Simulation summary

formula; symmetry; system; method; remark; result
ordered Hf0.5Zr0.5O2; Pc, #7; Al_Hf–H_i, polar orthorhombic phase, Hf and Zr in alternate (001) planes, charge -1, spin 1/2, about C1 symmetry, nucleus: H with 1 O at 0.98 Å and 1 Zr at 2.46 Å, part of the defect, 3.0 Å from the atom with the most spin; HSE06 hybrid DFT; this charge is never the stable one; "principal ¹H hyperfine value (smallest in size) 2.23 MHz; principal ¹H hyperfine value (middle in size) 2.52 MHz; principal ¹H hyperfine value (largest in size) 7.41 MHz"
amorphous SiO2 with a surface OH concentration of 4.1 × 10¹⁴ cm⁻²; -; "etch step (*O)2SiF2 + Cl2(g) → (*O)SiClF2 + *OCl (Cl2 breaking the Si-O back bond; once the site has reacted with 1 HF), site: Si, initial bonds: F 1.57 Å, F 1.58 Å, O 1.60 Å, O 1.61 Å, bond broken: 1.60 Å, cell area: 1.45 nm²"; RPBE//r²SCAN+rVV10; "not checked against measurements; one patch of a glass that a learned potential made; one site of one small amorphous model; the surface is metastable, as it has a lower form"; "adsorption energy before reaction (negative if bound) 0.11 eV; reaction energy (from the separated reactants to the product) 1.38 eV; reaction energy (from the separated reactants to the product, at the best site found) 1.28 eV"
Co2Si; Pnma, #62; randomly located silicon vacancy defects (V_Si), 19% of Si sites or 6.2 defects per 100 total sites, initial magnetic moments parallel; DFT (PBEsol); not fully relaxed; "density 7.86 g/cm³; volume change from the perfect crystal with as many sites (uncertain by 0.5 points or more) -3.1 %"
W_Ga with added H near the a-HfO2/a-InGaZnO4 interface; -; z = 1.4 Å into amorphous InGaZnO4, with z = 0 at interface 1; HISS; "one site in one model; includes a wider rearrangement of the stack; an unsure charge correction; not checked against measurements"; passivation reaction energy (negative if exothermic) exchanging atoms with H2 molecules (Fermi level at mid-gap of amorphous InGaZnO4) -2.14 eV
transition state of the gas-phase ligand exchange Ir(hfac)(CO)2 + BH3 → IrH(CO)2 + BH2OC(CF3)(CHC(CF3)(O)); -; "singlet path, step 1 of 2; hfac: hexafluoroacetylacetonate"; ωB97X-D3(BJ); -; "magnitude of the imaginary frequency 103 cm-1; total Hirshfeld charge on the first reactant's atoms 0.27 e"
HCHO* dissociation to CH2* + O* on PF3/Rh(111) with 3.0 PF3 species/nm²; -; surface cell area 1.01 nm²; optB88-vdW//rev-vdW-DF2; not checked against measurements; reaction energy (each species adsorbed separately) -0.12 eV
Al(111) (clean); -; "gain peak (mostly the C-H stretch of CH3 bonded to N; the lower in wavenumber of 2 such) in the infrared difference spectrum (after less before, reacting groups only, field normal to the surface, 20 cm-1 line width) of the step SiMe3(NMe2) → SiMe3* + NMe2*, cell area 1.1 nm²"; r²SCAN+rVV10; "not checked against measurements; the product may have lower forms"; infrared intensity gained (per cell, as that of one line of the same height) 23 km/mol
C; Fd-3m; S on C's site at the 30° Shockley partial, Burgers vector 1/6⟨112⟩, line along ⟨110⟩, glide plane (111), core structure: glide set, with its core atoms paired along the line, one defect per 10.1 Å of line; HSE06 on r²SCAN geometries; not checked against measurements; "most stable charge state (at the core, Fermi level at mid-gap) 0.00 e; most stable charge state (in the bulk, Fermi level at mid-gap) 1 e; transition level above the bulk valence band (+2/+1, at the core) 0.70 eV; transition level above the bulk valence band (+1/0, at the core) 1.82 eV; transition level above the bulk valence band (0/-1, at the core) 4.60 eV; transition level above the bulk valence band (+2/+1, in the bulk) 2.45 eV"
corundum (Al2O3); -; Ge_Al–Si_Al, charge state -1, total spin 1/2, approximate point group C3; r²SCAN on HSE06 geometries; this charge is never the stable one; "net spin on all the Al atoms 0.08 electrons; net spin on all the Ge atoms 0.56 electrons; net spin on all the O atoms 0.36 electrons; net spin on all the Si atoms 0.00 electrons"
amorphous ternary oxide containing gallium and zinc in a mole ratio of 2 to 1; -; "O atom (bonded to 3 Ga; 3.09 Å from the defect) at an O vacancy holding one H (charge -1; as H on metal; the missing O was bonded to 3 Ga; nearest metals Ga at 1.5 Å, Ga at 2.0 Å, Zn at 2.7 Å, Ga at 2.8 Å and Zn at 3.4 Å)"; HSE06 on r²SCAN geometries; "such values missed their lab check; a learned potential made the glass; metals trap two of the electrons"; quadrupole coupling C_Q of ¹⁷O 5.46 MHz
aqueous-phase scission of the aluminum–nitrogen bond in Al(NH2)2(NH3)-NHAl(NH2)2(NH3) (a molecular model for AlN) by the HF2⁻ ion; -; plus 3 explicit H2O, etchant conc. 1 M, route beginning with attachment of the incoming group to the metal; ωB97M-V/SMD//B3LYP-D4; "this method missed its lab check; includes the metal's uptake of water; the metal may hold too few waters; forms with a further bridge, which can be much lower, were left out"; "electronic energy of the reactant complex relative to the separated reactants -315.7 kJ/mol; electronic energy of the first transition state relative to the separated reactants (Al-F forms) -289.3 kJ/mol; electronic energy of the intermediate relative to the separated reactants (with the bond whole and a new group other than water on the metal) -322.5 kJ/mol; electronic energy of the second transition state relative to the separated reactants (Al-N breaks) -276.0 kJ/mol; electronic energy of the product complex relative to the separated reactants -339.0 kJ/mol"
substrate-free ZrO2 film 6 cation layers thick, cut parallel to the (101) plane of the tetragonal P42/nmc crystal; -; indexed on a 3.6 × 3.6 × 5.2 Å cell, clean, co-doped with 1 Ta for Zr and 1 N for O per 45 Å² cell in the outermost cation layer; r²SCAN+rVV10; not checked against measurements; "solution energy (taking up monoclinic TaON and giving off monoclinic ZrO2) 0.435 eV per Ta; change on doping in the vacuum-level step (face near the dopants minus far face) -0.10 eV"
TiCl4 adsorbed on Al-terminated γ-TiAl(110) precovered with 8.8 CH3 per nm²; -; surface cell area 1.37 nm²; RPBE//rev-vdW-DF2; "the same calculation in rev-vdW-DF2 missed its lab check on clean surfaces; the surface itself rearranges; the layer rearranges into a higher form than its reference, and a lower one may exist; the layer has a lower arrangement that the search missed; the search may have missed a lower arrangement of the layer; may include a further rebuilding of the surface; the layer is metastable"; "adsorption energy (negative if bound) 1.84 eV; change in adsorption energy from the clean surface (positive if weaker) 3.12 eV"
polar orthorhombic (Pca21) HfO2 with Y on 6.25% of the cation sites and compensating vacancies on 1.56% of the O sites; -; clamped to the polar phase's (001) plane at 0% biaxial strain, in its own lowest orientation, one quasi-random Hf30Y2O63 cell; r²SCAN+rVV10; -; "effective coordination number of Y 6.4; mean bond length of Y 2.254 Å; effective coordination number of Hf 6.7; mean bond length of Hf 2.129 Å; effective coordination number of O 3.4; mean bond length of O 2.133 Å"
Cl-adsorbed In0.5Ga0.5As(110) (θ = 16.5 Cl/nm², initially adsorbate-free surface); -; 1.46 nm² surface cell; r²SCAN+rVV10; "a rebuilt layer, which a real surface needn't reach; the alloy is an ordered stand-in"; "mean Bader charge before the modification (lifted surface As bonded to 2 Cl of the added atoms) -0.65 e; mean Bader charge after the modification (lifted surface As bonded to 2 Cl of the added atoms) 0.96 e"
Ga vacancy near the interface between HfO2 and GaAs(110); -; 7.1 Å into the GaAs from interface 2, the lower (110) face of GaAs against HfO2, at a site bonded to 4 As, Fermi level at the VBM of GaAs, against α-Ga; HSE06 hybrid DFT; "one site in one model; the defect moves or rebonds away from this site; a hybrid's energy for a metal is a doubtful reference; not checked against measurements"; "formation energy (charge +3) 3.22 eV; formation energy (charge +2) 3.55 eV; formation energy (charge +1) 3.29 eV; formation energy (charge 0) 4.13 eV"
glassy In2O3; -; O atom (neighbours In at 2.13 Å (which has 5 O), In at 2.13 Å (5 O), In at 2.26 Å (6 O), In at 2.27 Å (6 O)), defect-free, melt-quenched sample 5, broadened by 1 eV, energy scale aligned to the experimental peak of ZnO; r²SCAN with half a core hole; "such values missed their lab check; a learned potential made the glass"; "onset of the O K-edge absorption (where the cross-section reaches 0.25 Mb) 531.67 eV; centroid of the O K-edge absorption (over 528 to 548 eV) 538.36 eV; peak energy of the O K-edge absorption (1st of 2 peaks) 533.6 eV; peak energy of the O K-edge absorption (2nd of 2 peaks) 537.1 eV"
ScAl; Pm-3m, #221; S_i, energetically preferred site, S with 2 Al and 4 Sc neighbors, H2S as the S source, H2 released; r²SCAN+rVV10 on rescaled r²SCAN geometries; not checked against measurements; "solution energy (without zero-point energy) -0.41 eV; solution energy (with zero-point energy from r2SCAN) -0.48 eV"
ordered GeSe0.75S0.25; P-1, #2; Pd_i, ordered alloy, chemical potentials referenced to the elemental phases; r²SCAN+rVV10 with HSE06 band edges; "a lower state may be missing; not checked against measurements"; "formation energy with Fermi level in mid gap 0.27 eV; most stable charge with Fermi level in mid gap 0.00 e"
hydroxylated bixbyite Y2O3(111), with 3.1 bridging OH per nm²; -; "surface Y atom (bonded to 5 O, and to O of the adsorbate; 1.3 Å below the adsorbate-free surface's top heavy atom) beside the adsorbed product of the step OH* + CF3COOH → O2CCF3* + H2O, coverage 0.52 per nm²"; r²SCAN ΔSCF on r²SCAN+rVV10 geometries; "its lab check passed, but had no case like this; the product may have lower forms; less sure for a transition metal in a compound"; "core-level Y 3d5/2 binding-energy shift (relative to the substrate's own line) 0.21 eV; initial-state part of the Y 3d5/2 shift (relative to the substrate's own line) 0.13 eV; final-state (screening) part of the Y 3d5/2 shift (relative to the substrate's own line) 0.08 eV"
a-InGaZnO (In:Ga:Zn = 3:2:1); -; "Ga atom (neighbours O at 1.83, 1.91, 1.94 and 2.23 Å; H at 1.63 Å; nearest metal In at 2.84 Å; 1.63 Å from the defect) at an O vacancy holding one H (charge -1; as H on metal; the missing O was bonded to 2 In, 1 Ga and 1 Zn; nearest metals Ga at 1.9 Å, Zn at 2.1 Å, In at 2.2 Å, In at 2.4 Å and In at 3.6 Å)"; LAK on r²SCAN geometries; "such values missed their lab check; a learned potential made the glass; it may ionize in a larger cell; metals trap two of the electrons, and in HSE06 such forms are almost never as stable as charge +1"; "quadrupole coupling C_Q of ⁷¹Ga -24.4 MHz; field-gradient asymmetry η 0.61"
H2 on the Si-terminated (10-12) surface of TaSi2 precovered with 5.2 Cl/nm²; -; surface cell area 1.53 nm²; optB88-vdW//rev-vdW-DF2; a rough estimate, and no saddle; energy to press the molecule through the layer, relative to the gas 0.09 eV
bare (10-10)-oriented wurtzite ZnO surface; -; etch step NF3(g) → F (on 1 Zn) + F (on 2 Zn) + NF (on 1 O), with the surface's Zn-O formed, and Zn-O parted (NF3 breaking its N-F bond), 1.34 nm² surface cell; HSE06-D3(BJ)//r²SCAN+rVV10; "not checked against measurements; a lower path may exist"; "activation barrier (from the adsorbed state) 0.75 eV; transition-state energy (relative to the separated reactants) 0.45 eV; reverse barrier 3.10 eV; overall barrier (largest rise from any state to a later one) 0.75 eV"
SiC; F-43m, #216; (111) equi-biaxial tensile straining with free Poisson relaxation perpendicular to the plane; r2SCAN meta-GGA; -; "strain normal to the plane (at 0.8% biaxial strain) -0.1 %; strain normal to the plane (at 2% biaxial strain) -0.4 %; strain normal to the plane (at 4% biaxial strain) -0.7 %; strain normal to the plane (at 6% biaxial strain) -0.9 %; strain normal to the plane (at 8% biaxial strain) -1.2 %; strain normal to the plane (at 10% biaxial strain) -1.4 %"